1. amorphous Si36N22C28H54 (SiCN:H, [H] = 39 at.%), reaction Si-C + HBr → Si-Br + H-C of one molecule with one Si-C bond, at one 1.89 Å bond picked for a low transition state, with the attacked Si bonded to 1 H, 2 N and 1 C, and the leaving C to 1 H and 3 Si at angles of 99°, 112° and 124° to the bond: rev-vdW-DF2 on r2SCAN+rVV10 geometries (remark: not checked against measurements; the glass is a bond-switching model) energy of the molecule beside the bond before it reacts (relative to the free gas and the empty glass) -0.50 eV